r2SCAN meta-GGA predicts that W6B4C in Pbam has an electric field gradient V_zz at C of 0.37 ×10²¹ V/m² and an asymmetry parameter of the electric field gradient at C of 0.95.

r2SCAN meta-GGA predicts that Ir5 Nb2 Ti1 in Pbam has an electric field gradient V_zz at Ti of 1.68 ×10²¹ V/m², an asymmetry parameter of the electric field gradient at Ti of 0.97, a magnitude of the Ti quadrupole coupling constant of 10.0 MHz, a frequency of the uppermost Ti NQR line of 1.93 MHz, an electric field gradient V_zz at Nb of -1.66 ×10²¹ V/m² and an asymmetry parameter of the electric field gradient at Nb of 0.63.

r2SCAN meta-GGA predicts that Sc12Ni5Bi in Immm has an electric field gradient V_zz at Bi of 12.5 ×10²¹ V/m², an asymmetry parameter of the electric field gradient at Bi of 0.07, a magnitude of the Bi quadrupole coupling constant of 128 MHz and a frequency of the uppermost Bi NQR line of 21.3 MHz.

r2SCAN+rVV10 predicts that Bi1 La3 N1 in Pm-3m has an electric field gradient V_zz at La of -31.2 ×10²¹ V/m², an asymmetry parameter of the electric field gradient at La of 0.00, a magnitude of the La quadrupole coupling constant of 155 MHz, a frequency of the uppermost La NQR line of 33.3 MHz, an electric field gradient V_zz at Bi of 0.00 ×10²¹ V/m² and an electric field gradient V_zz at N of 0.00 ×10²¹ V/m².

r2SCAN meta-GGA predicts that UH2Te in Pmmn has an electric field gradient V_zz at H of -0.53 ×10²¹ V/m², an asymmetry parameter of the electric field gradient at H of 0.18, a magnitude of the H quadrupole coupling constant of 0.036 MHz, a frequency of the uppermost H NQR line of 0.029 MHz, an electric field gradient V_zz at Te of 8.40 ×10²¹ V/m² and an asymmetry parameter of the electric field gradient at Te of 0.15.

r2SCAN meta-GGA predicts that Mn4 P2 U1 in P4_2/mnm has an electric field gradient V_zz at Mn of -1.78 ×10²¹ V/m², an asymmetry parameter of the electric field gradient at Mn of 0.71, a magnitude of the Mn quadrupole coupling constant of 14.2 MHz, a frequency of the uppermost Mn NQR line of 3.95 MHz, an electric field gradient V_zz at P of 0.78 ×10²¹ V/m² and an asymmetry parameter of the electric field gradient at P of 0.38.

r2SCAN+U predicts that CuFe5O8 in F-43m has an electric field gradient V_zz at Cu of 0.00 ×10²¹ V/m².

r2SCAN+U predicts that Co1 Mg14 O16 V1 in Pmmm has an electric field gradient V_zz at Co of 9.97 ×10²¹ V/m², an asymmetry parameter of the electric field gradient at Co of 0.64, a magnitude of the Co quadrupole coupling constant of 101 MHz, a frequency of the uppermost Co NQR line of 20.8 MHz, an electric field gradient V_zz at V of -0.82 ×10²¹ V/m² and an asymmetry parameter of the electric field gradient at V of 0.22.

r2SCAN meta-GGA gives Bi1 F3 N1 in C2/c an electric field gradient V_zz at Bi of -36.4 ×10²¹ V/m², an asymmetry parameter of the electric field gradient at Bi of 0.22, a magnitude of the Bi quadrupole coupling constant of 371 MHz and a frequency of the uppermost Bi NQR line of 61.6 MHz.

r2SCAN+rVV10 gives As1 At1 Pb2 in R-3m an electric field gradient V_zz at At of 39.1 ×10²¹ V/m² and an asymmetry parameter of the electric field gradient at At of 0.00.

r2SCAN meta-GGA predicts that Ga1 Mg1 Rh2 Sc4 in R-3m has an electric field gradient V_zz at Mg of -0.48 ×10²¹ V/m², an asymmetry parameter of the electric field gradient at Mg of 0.00, a magnitude of the Mg quadrupole coupling constant of 2.32 MHz, a frequency of the uppermost Mg NQR line of 0.697 MHz, an electric field gradient V_zz at Rh of -1.18 ×10²¹ V/m² and an asymmetry parameter of the electric field gradient at Rh of 0.00.

r2SCAN+rVV10 predicts that O1 Te2 Y2 in C2/m has an electric field gradient V_zz at O of 0.22 ×10²¹ V/m², an asymmetry parameter of the electric field gradient at O of 0.55, a magnitude of the O quadrupole coupling constant of 0.139 MHz and a frequency of the uppermost O NQR line of 0.040 MHz.

r2SCAN meta-GGA predicts that Ba3 Ir1 Mg1 O6 in R-3c has an electric field gradient V_zz at Ba of 12.0 ×10²¹ V/m², an asymmetry parameter of the electric field gradient at Ba of 0.20, a magnitude of the Ba quadrupole coupling constant of 68.7 MHz, a frequency of the uppermost Ba NQR line of 34.5 MHz, an electric field gradient V_zz at Mg of -1.72 ×10²¹ V/m² and an asymmetry parameter of the electric field gradient at Mg of 0.11.

r2SCAN meta-GGA predicts that B4 Mg1 Ru1 in Pbam has an electric field gradient V_zz at Mg of -0.48 ×10²¹ V/m², an asymmetry parameter of the electric field gradient at Mg of 0.71, a magnitude of the Mg quadrupole coupling constant of 2.31 MHz, a frequency of the uppermost Mg NQR line of 0.641 MHz, an electric field gradient V_zz at Ru of -1.20 ×10²¹ V/m² and an asymmetry parameter of the electric field gradient at Ru of 0.54.

r2SCAN meta-GGA gives Hf6 Mn1 Pt2 in Amm2 an electric field gradient V_zz at Mn of 3.78 ×10²¹ V/m², an asymmetry parameter of the electric field gradient at Mn of 0.67, a magnitude of the Mn quadrupole coupling constant of 30.2 MHz and a frequency of the uppermost Mn NQR line of 8.43 MHz.

r2SCAN meta-GGA predicts that Ag4 Si1 in P-42_1c has an electric field gradient V_zz at Ag of -6.56 ×10²¹ V/m², an asymmetry parameter of the electric field gradient at Ag of 0.67, an electric field gradient V_zz at Si of 0.92 ×10²¹ V/m² and an asymmetry parameter of the electric field gradient at Si of 0.00.

r2SCAN+rVV10 gives RbK5Bi2 in P3m1 an electric field gradient V_zz at Rb of -2.09 ×10²¹ V/m², an asymmetry parameter of the electric field gradient at Rb of 0.00, a magnitude of the Rb quadrupole coupling constant of 6.74 MHz and a frequency of the uppermost Rb NQR line of 3.37 MHz.

r2SCAN meta-GGA gives Ba1 La4 O8 Sr1 in Pmc2_1 an electric field gradient V_zz at Ba of 4.23 ×10²¹ V/m², an asymmetry parameter of the electric field gradient at Ba of 0.60, a magnitude of the Ba quadrupole coupling constant of 24.2 MHz, a frequency of the uppermost Ba NQR line of 12.8 MHz, an electric field gradient V_zz at Sr of 5.36 ×10²¹ V/m² and an asymmetry parameter of the electric field gradient at Sr of 0.02.

r2SCAN meta-GGA gives C3 Mo2 Ta2 in C2/m an electric field gradient V_zz at Ta of 16.6 ×10²¹ V/m², an asymmetry parameter of the electric field gradient at Ta of 0.11, a magnitude of the Ta quadrupole coupling constant of 1269 MHz, a frequency of the uppermost Ta NQR line of 272 MHz, an electric field gradient V_zz at Mo of -3.23 ×10²¹ V/m² and an asymmetry parameter of the electric field gradient at Mo of 0.45.

r2SCAN meta-GGA predicts that Ir4 Mn1 P3 Y2 in P-4m2 has an electric field gradient V_zz at Y of -3.76 ×10²¹ V/m², an asymmetry parameter of the electric field gradient at Y of 0.28, an electric field gradient V_zz at Mn of -1.54 ×10²¹ V/m², an asymmetry parameter of the electric field gradient at Mn of 0.00, a magnitude of the Mn quadrupole coupling constant of 12.3 MHz and a frequency of the uppermost Mn NQR line of 3.68 MHz.

r2SCAN+rVV10 gives K1 Nb1 S4 Tl2 in Pmn2_1 an electric field gradient V_zz at K of 0.96 ×10²¹ V/m², an asymmetry parameter of the electric field gradient at K of 0.54, a magnitude of the K quadrupole coupling constant of 1.41 MHz, a frequency of the uppermost K NQR line of 0.736 MHz, an electric field gradient V_zz at Tl of -13.0 ×10²¹ V/m² and an asymmetry parameter of the electric field gradient at Tl of 0.50.

r2SCAN meta-GGA predicts that La1 Pt3 Sb1 in I4mm has an electric field gradient V_zz at La of 5.42 ×10²¹ V/m², an asymmetry parameter of the electric field gradient at La of 0.00, a magnitude of the La quadrupole coupling constant of 27.0 MHz, a frequency of the uppermost La NQR line of 5.79 MHz, an electric field gradient V_zz at Sb of -4.70 ×10²¹ V/m² and an asymmetry parameter of the electric field gradient at Sb of 0.00.

r2SCAN meta-GGA predicts that Au1 Y3 Zn1 in Cmcm has an electric field gradient V_zz at Zn of -1.57 ×10²¹ V/m², an asymmetry parameter of the electric field gradient at Zn of 0.14, a magnitude of the Zn quadrupole coupling constant of 4.62 MHz and a frequency of the uppermost Zn NQR line of 1.38 MHz.

r2SCAN meta-GGA predicts that Al1 Pt4 Y1 in Cmmm has an electric field gradient V_zz at Y of 11.3 ×10²¹ V/m², an asymmetry parameter of the electric field gradient at Y of 0.28, an electric field gradient V_zz at Al of 2.89 ×10²¹ V/m², an asymmetry parameter of the electric field gradient at Al of 0.87, a magnitude of the Al quadrupole coupling constant of 10.2 MHz and a frequency of the uppermost Al NQR line of 2.77 MHz.

r2SCAN+rVV10 predicts that Br5 Ca1 Tl1 Zn1 in C2/c has an electric field gradient V_zz at Tl of 13.8 ×10²¹ V/m², an asymmetry parameter of the electric field gradient at Tl of 0.27, an electric field gradient V_zz at Ca of -2.63 ×10²¹ V/m², an asymmetry parameter of the electric field gradient at Ca of 0.15, a magnitude of the Ca quadrupole coupling constant of 2.59 MHz and a frequency of the uppermost Ca NQR line of 0.554 MHz.

r2SCAN+rVV10 gives Au1 Na1 Po1 in Pnma an electric field gradient V_zz at Na of 0.195 ×10²¹ V/m², an asymmetry parameter of the electric field gradient at Na of 0.94, a magnitude of the Na quadrupole coupling constant of 0.491 MHz, a frequency of the uppermost Na NQR line of 0.280 MHz, an electric field gradient V_zz at Po of -80.7 ×10²¹ V/m² and an asymmetry parameter of the electric field gradient at Po of 0.88.

r2SCAN meta-GGA gives Al1 Cu1 S4 Zn2 in I-42m an electric field gradient V_zz at Cu of 1.28 ×10²¹ V/m², an asymmetry parameter of the electric field gradient at Cu of 0.00, a magnitude of the Cu quadrupole coupling constant of 6.80 MHz, a frequency of the uppermost Cu NQR line of 3.40 MHz, an electric field gradient V_zz at Zn of -0.32 ×10²¹ V/m² and an asymmetry parameter of the electric field gradient at Zn of 0.00.

r2SCAN meta-GGA gives Ba2Lu2O5 in Ima2 an electric field gradient V_zz at Ba of 7.43 ×10²¹ V/m², an asymmetry parameter of the electric field gradient at Ba of 0.76, a magnitude of the Ba quadrupole coupling constant of 42.4 MHz and a frequency of the uppermost Ba NQR line of 23.2 MHz.

r2SCAN+U predicts that Br1 Mn2 O3 in Pnma has an electric field gradient V_zz at Br of 21.6 ×10²¹ V/m², an asymmetry parameter of the electric field gradient at Br of 0.04, a magnitude of the Br quadrupole coupling constant of 161 MHz and a frequency of the uppermost Br NQR line of 80.7 MHz.

r2SCAN meta-GGA predicts that Cd1 O6 Pb1 Te1 in P-31c has an electric field gradient V_zz at O of -11.8 ×10²¹ V/m², an asymmetry parameter of the electric field gradient at O of 0.69, a magnitude of the O quadrupole coupling constant of 7.33 MHz and a frequency of the uppermost O NQR line of 2.04 MHz.

r2SCAN meta-GGA gives KMo3S3 in P63/m an electric field gradient V_zz at K of 0.57 ×10²¹ V/m², an asymmetry parameter of the electric field gradient at K of 0.00, a magnitude of the K quadrupole coupling constant of 0.829 MHz, a frequency of the uppermost K NQR line of 0.414 MHz, an electric field gradient V_zz at Mo of 6.77 ×10²¹ V/m² and an asymmetry parameter of the electric field gradient at Mo of 0.80.

r2SCAN meta-GGA gives Al16 Co3 Hf4 in P4/mmm an electric field gradient V_zz at Hf of 8.25 ×10²¹ V/m², an asymmetry parameter of the electric field gradient at Hf of 0.12, a magnitude of the Hf quadrupole coupling constant of 672 MHz and a frequency of the uppermost Hf NQR line of 144 MHz.